Formula & Space group & System & Theory & Remark & Result \\
\hline
2H-MoSe₂:Re (P63/mmc, 12.5% Mo-site substitution, [Re] = 2.0×10²¹ cm⁻³) & - & non-SOC calculation, bulk layered phase, ordered array of charge-neutral dopants, undoped lattice constants from r2SCAN+rVV10 & TASK on r²SCAN+rVV10 geometries & the same calculation in HSE06 missed its lab check & calculated doping-induced band gap change between the host-like band edges 0.001 eV \\
D023 Al3Zr(114) / 7.7 O atoms per nm² / D023 Al3Zr(114) junction & - & layers listed bottom to top, parallel close-packed rows, the two electrodes aligned & r²SCAN & an idealized interface & mean net Bader charge on interlayer O -1.75 e; shortest O-Al contact 1.75 angstrom; shortest O-Zr contact 2.12 angstrom \\
amorphous Al₂O₃ surface with an OH density of 7.2 nm⁻² & - & MoO2Cl2 adsorbed on a full inhibitor layer of butyl(dimethylamino)dimethylsilane (bound by SiMe2(nBu)(NMe2) + H* → SiC6H15* + C2H7N; 2.7 per nm²), 1.11 nm² supercell, gas pressure 10 Pa & transition-state theory on HSE06-D3(BJ)//r²SCAN+rVV10 & not checked against measurements; one patch of a glass that a learned potential made; the slab has a lower form; with estimated vibrations & log10 of the equilibrium fractional coverage by the intact molecule at 400 °C, ignoring reactions -9.2 \\
V_O–2H complex near the a-Al₂O₃/bixbyite In₂O₃(001) interface & - & distance from interface 1 into the amorphous Al₂O₃: 1.9 Å & HISS & one site in one model; includes a wider rearrangement of the stack; a lower structure may be missing; the passivant doesn't stay bonded at the defect; not checked against measurements & binding energy (positive if bound) relative to 2 free H atoms (Fermi level at the VBM of bixbyite In2O3) 11.07 eV; binding energy (positive if bound) relative to 2 free H atoms (Fermi level at mid-gap of bixbyite In2O3) 7.53 eV \\
α-cristobalite SiO2(101) with 4.9 single silanols per nm² & - & band of the O-C stretch of CH3 bonded to O (mixed with the Hf-O stretch of O bonded to C and Hf; the highest in wavenumber of 3 such; one mode per cell) at the reacting site after the step O-H* + Hf(OMe)4 → O-Hf(OMe)3* + MeOH, 1.6 nm² cell & PBEsol & not checked against measurements; the product may have lower forms & IR intensity per cell with the field normal to the surface 180 km/mol \\
MFM capacitor at V = 0 (film: Pca21 Hf₀.₅Zr₀.₅O₂ (001), both electrodes: Al (111)) & - & ferroelectric: ordered alloy, 8 cation layers, single domain, electrodes: FCC Al strained to the ferroelectric, interfaces: abrupt, polarization reference: cubic fluorite & TASK on r²SCAN+rVV10 geometries & not checked against measurements; the electrode is strained by up to 6.9% & electric field in the film perpendicular to the interfaces (positive in the polarisation direction) 0.4 MV/cm \\
hydrogenated a-SiC containing 42 atom % H (Si₄₀C₄₄H₆₀ supercell) & - & reaction Si-CH3 + H2O → Si-OH + CH4 of one molecule with one Si-CH3 bond, at one 1.89 Å bond picked as typical, with the attacked Si bonded to 4 C, and the leaving C to 3 H and 1 Si at angles of 104°, 109° and 122° to the bond, at the transition state & r²SCAN+rVV10 & the glass is a bond-switching model & net atomic charge on the attacked Si (Bader) 2.75 e; AIM charge on the departing carbon atom -0.53 e; Bader charge of the molecule-derived O -1.34 e; Bader charge on the transferred H atom 0.54 e \\
gas-phase EI fragmentation pathway ScCl₃(OH₂) + e⁻ → [ScCl₃]⁺ + H₂O + 2e⁻ & - & - & CCSD(T)//ωB97X-D3(BJ) & not checked against measurements & 0 K thermochemical threshold energy 12.37 eV \\
β-Si3N4 & P63/m & vacancy of N, charge -2, spin 1/2, on the N site with 3 Si at a mean 1.74 Å, about Cs symmetry, nucleus: Si with 3 N at 1.83 to 1.91 Å and 2 Si at 2.47 Å, with the most spin & PBEsol on HSE06 geometries & the isotropic part lacks core polarization & isotropic hyperfine interaction with the ²⁹Si nucleus -481 MHz; anisotropic HF interaction constant b for ²⁹Si (defined by A∥ = a + 2b) -15.6 MHz \\
initially bare Rh(111), after adsorbing 4.0 H per nm² & - & 0.75 nm² cell & r²SCAN+rVV10 & r2SCAN+rVV10's magnetism here may be an artefact & number of cleaved back bonds in the supercell 0.0 \\
anatase titanium(IV) oxide & No. 141 & Niᵢ defect & r²SCAN with HSE06 band edges & a further charge may be stable; a lower state may be missing & highest thermodynamically stable charge state 4 e; lowest stable charge state 0.00 e \\
coherent rutile TiO₂/SnO₂ multilayer with periodic (110) stacking & - & 2/2 cation-layer stacking, stress-free & r²SCAN+rVV10 & not checked against measurements & energy with respect to 0.5 rutile TiO₂ + 0.5 rutile SnO₂ 91.1 meV per formula unit \\
a-Ga₂O₃ & - & one H2 molecule & rev-vdW-DF2 on r²SCAN+rVV10 geometries & not checked against measurements; a learned potential made the glass; for the intact gas, which may also react with the glass; in some cells a lower site may be missing & median lowest-site insertion energy E_ins (5 cells, free-gas reference, negative = bound) 0.15 eV \\
intermediate of the gas-phase reaction RuCp2 + Si(OH)3(Si(OH)3) → Ru(Si(OH)3)Cp + Si(OH)3(cyclo[CHCHCHCHCH]) & - & singlet, whose only reacting bonds are the old Ru-C and the new Ru-Si; second reactant: a molecular model of an oxygen vacancy, which is an Si-Si bond; surface modeled: silica & ωB97M-V//ωB97X-D3(BJ) & not checked against measurements & 298 K enthalpy referenced to the isolated reactants 5.3 kJ mol⁻¹ \\
Cl atom transfer from adsorbed AlH(CH₃)₂Cl to the Al-terminated θ-CuAl₂(001) surface, leaving AlH(CH₃)₂* & - & - & rev-vdW-DF2 & this method missed its lab check; an adsorbate has partly split & energy barrier for the surface reaction from the adsorbed initial state 0.23 eV \\
clean Cu(111) & - & tetrakis(dimethylamido)hafnium adsorbed on a full inhibitor layer of hexafluoroacetylacetone (enol) (bound by Hhfac → C5HO2F6* + ½ H2; 2.7 per nm²), supercell area of 1.48 nm² & transition-state theory on r²SCAN+rVV10 & not checked against measurements; with estimated vibrations & log10 of the molecular desorption rate constant in s⁻¹ at 150 °C 12.8 \\
Hf₀.₅Zr₀.₅O₂ in the monoclinic P21/c phase with cation-site fractions of 6.25% La and 3.12% Ge and a compensating O-site vacancy fraction of 1.56% & - & zero pressure, one Zr₁₅Hf₁₄La₂GeO₆₃ SQS & r²SCAN+rVV10 & - & average Bader charge of La 2.14 e; average Bader charge of Hf 2.71 e; average Bader charge of Zr 2.68 e; average Bader charge of Ge 2.52 e; average Bader charge of O -1.35 e \\
the gas-phase reaction Cu(hfac)(PEt3) → Cu(hfac) + PEt3 & - & hfac: hexafluoroacetylacetonato & a collision-limit estimate on PBE0-D3(BJ) & not checked against measurements & log10(k∞,max/s⁻¹) at 200 °C -4.7; log10(k∞,max/s⁻¹) at 300 °C -0.6; log10(k∞,max/s⁻¹) at 400 °C 2.3 \\
fluorinated monoclinic HfO2(-111), with 18.3 F per nm² & - & ligand transfer F* + AlCl(CH3)2 → CH3* + AlFCl(CH3), which hands CH3 to a top Hf atom (originally bonded to 5 F and 3 O; already with 1 CH3 in place of as many F), 1.31 nm² cell & ωB97M-V//r²SCAN+rVV10 & r2SCAN+rVV10 missed its lab check on barriers; a higher saddle may lie on the way; a lower path may exist; a surface atom is also pulled from its site; the barrier may be largely the molecule's release from another site; the starting surface has a lower form; the surface is metastable, as it has a lower form & reaction barrier with respect to the adsorbed reactant 1.50 eV; ETS − E_separated reactants -0.05 eV; energy barrier of the back reaction from the adsorbed products 0.93 eV \\
ordered Hf₀.₅Zr₀.₅O₂ & No. 65 & Gd_Zr defect & HSE06 & a lower state may be missing; the host's gap may be too narrow; not checked against measurements; 4f levels left out & (+/-) transition level above the valence band 0.34 eV; (+/-) transition level below the conduction band 4.98 eV \\
a-InGaZnO (In:Ga:Zn = 1:1:2) & - & In atom (neighbours O at 2.07, 2.09, 2.10 and 2.18 Å; nearest metal Zn at 3.00 Å; 2.02 Å from the defect) at an O vacancy (charge +1; the missing O was bonded to 1 In, 1 Ga and 1 Zn; nearest metals Ga at 1.6 Å, In at 2.0 Å, Zn at 2.4 Å, Zn at 3.2 Å and Zn at 3.3 Å) & LAK on r²SCAN geometries & a learned potential made the glass; this form is never the stable one in HSE06 & s-projected atomic spin population (PAW sphere) 0.020 electrons; p-projected spin density integrated over the atomic PAW sphere 0.020 electrons; d contribution to the atomic spin moment inside the PAW sphere 0.012 electrons \\
NiAl & Pm-3m & free-standing 1.07 nm thick (111) film, 13 atomic layers, both faces Al-terminated, with 7.1 N atoms/nm² adsorbed in an ordered layer on the top face & PBEsol on rescaled r²SCAN geometries & not checked against measurements & surface binding energy per adsorbed N atom with respect to ½ N₂ (negative if favourable, not ZPE-corrected) -0.30 eV \\
wurtzite Al₀.₆₇Sc₀.₃₃N with 2.08% Zn and 2.08% Hf on the cation sublattice & - & zero pressure, one Al₃₀Sc₁₆HfZnN₄₈ SQS & r²SCAN+rVV10 & this method missed its lab check & electromechanical coupling factor kt² 22.1 % \\
Sc-doped, O-deficient Pca2_1 HfO₂ with Sc on 6.25% of cation sites and O vacancies on 1.56% (charge-compensating) plus 1.56% (uncompensated) of the O sites & - & zero pressure, one Hf₃₀Sc₂O₆₂ SQS & PBEsol & not checked against measurements & direction-averaged clamped-strain static permittivity 22.3; mean optical dielectric constant 5.31; long-axis (a) static dielectric constant, strain-clamped 19.8; clamped static relative permittivity along b 24.1; static dielectric constant along the polar c axis at fixed strain 23.0 \\